Formula & System & Functional & Remark & Energy at the top of the minimum-energy path relative to the unreacted neutral dangling bond and isolated NH$_{3}$ [eV] \\
\hline
dangling bond on a germanium atom with two Ge and one O nearest neighbors, in the vicinity of the SiO$_{2}$/Ge(001) interface & 0.6 Å into the Ge from interface 1, total charge 0, reaction: Ge• + NH3 → Ge-NH2 + H & RPBE & one path at one site in one model; the bonds that change differ from those named; the released atom ends up bonded, not free; not checked against measurements & 2.35 \\
unsaturated bond on a Si atom bonded to three O atoms, close to the interface of SiO$_{2}$ on Si$_{0.5}$Ge$_{0.5}$(001) strained to match Si & 3.6 Å into the amorphous SiO2 from interface 2, total charge 0, reaction: Si• + NH3 → Si-NH2 + H & HISS & one path at one site in one model; the bonds that change differ from those named; an end point may not be fully relaxed; more than one step, with one saddle converged; not checked against measurements & 0.20 \\